When 2H-WSe2 (P6_3/mmc) ((0001) in-plane biaxial strain of -0.5%) is calculated with GFN1-xTB (tight binding), the calculated minimum direct band gap is 2.046 eV. In the lab, unstrained WSe2 (2H, P63/mmc) shows a smallest direct gap of 1.78 eV (single crystal, 117 K, A exciton series limit, n = 2 to 5, thickness above 200 nm, exciton absorption series).
When half-Heusler TiCoSb (F-43m) (-2.4% uniaxial strain along [110]) is calculated with LAK, the E_strained − E_unstrained is 6.613 meV atom⁻¹ and the uniaxial tensile stress (negative in compression) is -5.082 GPa.
When VPtS2Se2 (P3m1) is calculated with PBE+D3(BJ), the enthalpy of formation is -0.5 eV/atom.
When In3Al4P3As4 (R3m) is calculated with PBEsol, the electron band mass is 0.08 m_e.
We ran GLLB-SC on CuPt-ordered InGaP2 (R3m) (+0.5% uniaxial strain along [0001]) and found that its electron band mass is 0.11 m_e. As measured, InGaP2 (partially ordered, R3m) has an electron mass of 0.08 m_e (film, from linear shift of interface free-electron to acceptor line in GaAs/InGaP2 heterostructure, magneto-photoluminescence).
We ran MACE-MPA-0 (machine-learned potential) on TiSi2O6 (C222) and found that its volume is 16 Å3/atom.
We ran r²SCAN on ZrMoN2 (R-3m) and found that its enthalpy of formation is -1.1 eV/atom.
When Cd6S3SeTe2 (P3m1) is calculated with LDA, the enthalpy of formation is -0.5 eV/atom.
When Pb2CGe (P63mc) (+3.6% uniaxial strain along [1-100]) is calculated with PBE, the density of states N(E) averaged over approximately EF ± 0.2 eV is 0.397 states/eV per atom, the E_strained − E_unstrained is 4.223 meV atom⁻¹ and the uniaxial tensile stress (negative in compression) is 1.554 GPa.
When CdHg3STe3 (Pmm2) (+2.25% uniaxial strain along [100], other dimensions held) is calculated with Stillinger-Weber (force field), the E_strained − E_unstrained is 3.554 meV atom⁻¹ and the uniaxial tensile stress (negative in compression) is 1.600 GPa.
When B4As3Sb (Cm) ((001) in-plane biaxial strain of -1%) is calculated with PET-MAD-S 1.6 (machine-learned potential), the volume is 15 Å3/atom.
When wurtzite ZnS (P63mc) is calculated with PBE, the density ρ is 4.006 g/cm3, the ⟨dNN⟩ is 2.357 Å, the unit-cell parameter a is 3.846 Å, the cell parameter along the c axis is 6.306 Å and the mean distance d_avg of the 4 nearest atoms from the S site is 2.358 Å. As measured, ZnS (P63mc) has a density of 4.09 g/cm³ (wurtzite 2H, X-ray density) and a = 3.823, c = 6.256 Å (2H wurtzite, pure end member of linear composition fit).